DFT results

DFT-r2SCAN predicts that wurtzite AlN with 4.17% Gd on the cation sublattice (stress-free, one quasi-random Al46Gd2N48 cell) has a static permittivity perpendicular to c (at fixed strain) of 8.20 and a static permittivity along c (at fixed strain) of 9.70.
DFT (LDA) predicts that wurtzite AlN with Gd on 33.3% of the cation sites ((0001) film at +1% biaxial strain, one quasi-random Al32Gd16N48 cell) (remark: not checked against measurements) has a static permittivity perpendicular to c (at fixed strain) of 11.29 and a static permittivity along c (at fixed strain) of 14.77.
DFT-HSE06 predicts that wurtzite Ga0.75Sc0.25N with 8.33% Gd on the cation sublattice (stress-free, one quasi-random Ga32Sc12Gd4N48 cell) (remark: not checked against measurements) has a static permittivity perpendicular to c (at fixed strain) of 10.63 and a static permittivity along c (at fixed strain) of 13.54.
r²SCAN+rVV10 predicts that wurtzite AlN with 4.17% Nd on the cation sublattice (stress-free, one quasi-random Al46Nd2N48 cell) has a static permittivity perpendicular to c (at fixed strain) of 8.36 and a static permittivity along c (at fixed strain) of 9.88.
r²SCAN+rVV10 gives wurtzite AlN with 41.7% Y on the cation sublattice (stress-free, one quasi-random Al28Y20N48 cell) a static permittivity perpendicular to c (at fixed strain) of 11.11 and a static permittivity along c (at fixed strain) of 14.44.
DFT-r2SCAN predicts that wurtzite AlN with 16.7% In on the cation sublattice (stress-free, one quasi-random Al40In8N48 cell) has a static permittivity perpendicular to c (at fixed strain) of 8.43 and a static permittivity along c (at fixed strain) of 9.82.
r²SCAN+rVV10 predicts that wurtzite Al0.75Sc0.25N with Ga on 33.3% of the cation sites (stress-free, one quasi-random Al20Ga16Sc12N48 cell) has a static permittivity perpendicular to c (at fixed strain) of 9.64 and a static permittivity along c (at fixed strain) of 12.04.
DFT-PBEsol gives wurtzite AlN with 33.3% Lu on the cation sublattice ((0001) film at -1% biaxial strain, one quasi-random Al32Lu16N48 cell) (remark: not checked against measurements) a static permittivity perpendicular to c (at fixed strain) of 9.72 and a static permittivity along c (at fixed strain) of 12.27.
DFT (LDA) gives wurtzite Al0.67Sc0.33N in which Zn replaces 4.17% of the cations and O replaces 4.17% of the anions (stress-free, one quasi-random Al30Sc16Zn2N46O2 cell) a static permittivity perpendicular to c (at fixed strain) of 9.82 and a static permittivity along c (at fixed strain) of 15.44.
DFT-PBEsol predicts that wurtzite AlN with Mg on 8.33% of the cation sites and Zr on 8.33% of the cation sites ((0001) film at 0% biaxial strain, one quasi-random Al40Mg4Zr4N48 cell) (remark: not checked against measurements) has a static permittivity perpendicular to c (at fixed strain) of 9.15 and a static permittivity along c (at fixed strain) of 11.98.
DFT (LDA) gives wurtzite GaN with 33.3% Y on the cation sublattice (stress-free, one quasi-random Ga32Y16N48 cell) (remark: not checked against measurements) a static permittivity perpendicular to c (at fixed strain) of 11.85 and a static permittivity along c (at fixed strain) of 15.36.
DFT (LDA) gives wurtzite AlN alloyed with Zn and Ti at 8.33% and 8.33% of the cation sites, respectively ((0001) film at +3% biaxial strain, one quasi-random Al40Zn4Ti4N48 cell) (remark: not checked against measurements) a static permittivity perpendicular to c (at fixed strain) of 9.74 and a static permittivity along c (at fixed strain) of 13.72.
r²SCAN+rVV10 predicts that wurtzite AlN with Mg on 16.7% of the cation sites and Zr on 16.7% of the cation sites (stress-free, one quasi-random Al32Mg8Zr8N48 cell) has a static permittivity perpendicular to c (at fixed strain) of 9.45 and a static permittivity along c (at fixed strain) of 12.79.
DFT (LDA) gives wurtzite AlN in which Hf replaces 8.33% of the cations and C replaces 8.33% of the anions (stress-free, one quasi-random Al44Hf4C4N44 cell) a static permittivity perpendicular to c (at fixed strain) of 8.99 and a static permittivity along c (at fixed strain) of 13.85.
DFT (LDA) predicts that wurtzite Al0.67Sc0.33N with 33.3% Ga on the cation sublattice (stress-free, one quasi-random Sc16Al16Ga16N48 cell) has a static permittivity perpendicular to c (at fixed strain) of 10.37 and a static permittivity along c (at fixed strain) of 13.46.
DFT (LDA) predicts that wurtzite AlN alloyed with Sr and Sn at 8.33% and 8.33% of the cation sites, respectively (stress-free, one quasi-random Al40Sr4Sn4N48 cell) has a static permittivity perpendicular to c (at fixed strain) of 9.28 and a static permittivity along c (at fixed strain) of 11.42.
DFT-HSE06 gives wurtzite GaN with 16.7% Nd on the cation sublattice (stress-free, one quasi-random Ga40Nd8N48 cell) (remark: not checked against measurements) a static permittivity perpendicular to c (at fixed strain) of 11.09 and a static permittivity along c (at fixed strain) of 12.94.
DFT (LDA) gives wurtzite Al0.75Sc0.25N with Gd on 12.5% of the cation sites (stress-free, one quasi-random Al30Sc12Gd6N48 cell) a static permittivity perpendicular to c (at fixed strain) of 10.57 and a static permittivity along c (at fixed strain) of 15.05.
DFT-r2SCAN predicts that wurtzite GaN alloyed with Ca and Si at 8.33% and 8.33% of the cation sites, respectively ((0001) film at +2% biaxial strain, one quasi-random Ga40Ca4Si4N48 cell) (remark: not checked against measurements) has a static permittivity perpendicular to c (at fixed strain) of 11.04 and a static permittivity along c (at fixed strain) of 11.30.
DFT-HSE06 gives wurtzite ZnO alloyed with Li and Al at 25% and 25% of the cation sites, respectively (stress-free, one quasi-random Zn24Li12Al12O48 cell) (remark: not checked against measurements) a static permittivity perpendicular to c (at fixed strain) of 8.23 and a static permittivity along c (at fixed strain) of 8.69.
r²SCAN+rVV10 gives wurtzite Al0.83Sc0.17N with La on 2.08% of the cation sites (stress-free, one quasi-random Al39Sc8LaN48 cell) a static permittivity perpendicular to c (at fixed strain) of 9.06 and a static permittivity along c (at fixed strain) of 11.33.
DFT-PBEsol predicts that wurtzite AlN alloyed with Zn and Si at 25% and 25% of the cation sites, respectively (stress-free, one quasi-random Al24Zn12Si12N48 cell) has a static permittivity perpendicular to c (at fixed strain) of 9.49 and a static permittivity along c (at fixed strain) of 10.54.
DFT-HSE06 gives wurtzite AlN with B on 16.7% of the cation sites and Gd on 16.7% of the cation sites (stress-free, one quasi-random Al32B8Gd8N48 cell) a static permittivity perpendicular to c (at fixed strain) of 10.86 and a static permittivity along c (at fixed strain) of 13.14.
DFT-HSE06 predicts that wurtzite Al0.67Sc0.33N doped with Ti (6.25% of cation sites), charge-compensated by cation vacancies (2.08% of cation sites) (stress-free, one quasi-random Al28Sc16Ti3N48 cell) has a static permittivity perpendicular to c (at fixed strain) of 9.88 and a static permittivity along c (at fixed strain) of 17.36.
DFT-r2SCAN gives wurtzite AlN alloyed with Be and Ti at 12.5% and 12.5% of the cation sites, respectively (stress-free, one quasi-random Al36Be6Ti6N48 cell) a static permittivity perpendicular to c (at fixed strain) of 9.56 and a static permittivity along c (at fixed strain) of 12.92.
DFT-PBEsol predicts that wurtzite GaN alloyed with Li and Hf at 8.33% and 16.7% of the cation sites, respectively (stress-free, one quasi-random Ga36Hf8Li4N48 cell) (remark: not checked against measurements) has a static permittivity perpendicular to c (at fixed strain) of 11.04 and a static permittivity along c (at fixed strain) of 13.08.
r²SCAN+rVV10 gives wurtzite Al0.67Sc0.33N with Lu on 16.7% of the cation sites (stress-free, one quasi-random Al24Sc16Lu8N48 cell) a static permittivity perpendicular to c (at fixed strain) of 10.10 and a static permittivity along c (at fixed strain) of 15.43.
r²SCAN+rVV10 predicts that wurtzite ZnO with 25% Be on the cation sublattice ((0001) film at -2% biaxial strain, one quasi-random Zn36Be12O48 cell) (remark: not checked against measurements) has a static permittivity perpendicular to c (at fixed strain) of 8.14 and a static permittivity along c (at fixed strain) of 9.78.
r²SCAN+rVV10 predicts that wurtzite AlN with Si on 8.33% of the cation sites and C on 8.33% of the anion sites (stress-free, one quasi-random Al44Si4C4N44 cell) has a static permittivity perpendicular to c (at fixed strain) of 8.08 and a static permittivity along c (at fixed strain) of 9.65.
DFT (LDA) gives wurtzite GaN doped with Zr (18.8% of cation sites), charge-compensated by cation vacancies (6.25% of cation sites) (stress-free, one quasi-random Ga36Zr9N48 cell) (remark: not checked against measurements) a static permittivity perpendicular to c (at fixed strain) of 11.80 and a static permittivity along c (at fixed strain) of 17.69.
DFT-HSE06 gives wurtzite AlN with Mg on 12.5% of the cation sites and Sn on 12.5% of the cation sites (stress-free, one quasi-random Al36Mg6Sn6N48 cell) a static permittivity perpendicular to c (at fixed strain) of 8.37 and a static permittivity along c (at fixed strain) of 10.02.
DFT-PBEsol predicts that wurtzite GaN with Sc on 12.5% of the cation sites (stress-free, one quasi-random Ga42Sc6N48 cell) (remark: not checked against measurements) has a static permittivity perpendicular to c (at fixed strain) of 10.56 and a static permittivity along c (at fixed strain) of 12.04.